DFT results

- Bi2Sn3Se6 in R-3m: HSE06 net magnetic moment μ 0.00 Bohr magnetons per atom